| compound | space group | system | method | remark | result | experiment |
|---|---|---|---|---|---|---|
| ordered Cd0.5Zn0.5Te0.75Se0.25 | C2, no. 5 | - | HSE | - | theoretical direct gap Eg^dir 1.72 eV; theoretical Eg (with SOC) 1.47 eV | - |
| In4S2Se3 | C2/m, no. 12 | - | r²SCANh | - | cell volume per atom 24.6 Å³/atom | - |
| Mo3Si3Ti2(211) surface | I4/m, no. 87 | - | r²SCAN | - | specific surface energy 2.41 J/m^2 | - |
| Ga2Na2S3(131) surface | C2/m, no. 12 | - | r²SCAN+rVV10 | - | specific surface energy 0.53 J/m^2 | - |
| MnTiSe4 | P2/m | - | r²SCAN+rVV10 | - | ρ 5.35 g/cm3; E_hull (compound itself excluded from the hull) 27 meV atom⁻¹; cohesion energy 4.17 eV per atom; N(EF) 0.31 per eV per atom | - |
| KLiTe2 | Pnma | - | r²SCAN+rVV10 | - | ρ 3.93 g/cm3; E_hull (compound itself excluded from the hull) 42 meV atom⁻¹; cohesion energy 2.82 eV per atom | - |
| MgBe2S3 | Cc | Sb on S's site | r²SCAN, against HSE06's band edges | - | depth of the donor charge transition level from the CBM 2.47 eV; acceptor energy level EA measured from the top of the valence band 2.43 eV; distance of the deepest charge transition level from the closer band edge 1.69 eV | - |
| As4Ga4HgS(0001) surface | R3m, no. 160 | - | r²SCAN | may be polar | specific surface energy 0.79 J/m^2 | - |
| Ta | Im-3m | dilute Nb solute | r²SCAN | - | enthalpy of solution of Nb substituting for Ta -0.01 eV; solution energy of Nb on the Ta site at saturation 0.01 eV; relaxation volume of Nb on the Ta site 0.0 Å^3 | - |
| ilmenite-type O3SbTl(0001) surface | - | - | r²SCAN+rVV10 | - | electron affinity χ from a semilocal functional 2.68 eV; semilocal ionization energy 5.37 eV | - |
| gallium mononitride | - | cobalt at an interstitial site | r²SCAN, against HSE06's band edges | - | depth of the donor charge transition level from the CBM 0.16 eV; distance of the deepest charge transition level from the closer band edge 1.03 eV | - |
| GePa3 | Pm-3m, no. 221 | - | r²SCAN | with spin-orbit coupling | E_hull (compound itself excluded from the hull) 48 meV atom⁻¹ | - |
| zinc orthosilicate-III | Pnma, no. 62 | - | r²SCANh | - | theoretical bandgap energy 4.36 eV | Zn2SiO4 (willemite, R-3): band gap = 5.4 eV |
| Fe4Ge | I4/m, no. 87 | - | r²SCAN | - | B0 154 GPa | - |
| B2 CoFe | Pm-3m, no. 221 | - | r²SCAN | - | largest atom-resolved magnetic moment 3.09 μB; net magnetization 2.46 T; abs((N_↑ − N_↓)/(N_↑ + N_↓)) at EF 18 %; E(lowest non-FM order) − E(FM) 339 meV per magnetic atom | ordered moment = 3 μB (B2, for Fe, ordered alloy, approximate value, polarised neutron diffraction), saturation magnetisation = 2.433 T (wairauite) |
| Y8BiSc18N27 | P-3m1 | (10-12) surface | r²SCAN | - | specific surface energy 2.37 J/m^2 | - |